Calculated properties

GeSi3 (space group R3m, rhombohedral), (0001) biaxial strain, ε = -1.6%; WC; calculated min. direct gap: 1.272 eV
K4IClBr2 (space group I-4), +2.25% biaxial strain in the (001) plane, other dimensions held; evGW0@r2SCAN; calculated band gap E_g: 7.13 eV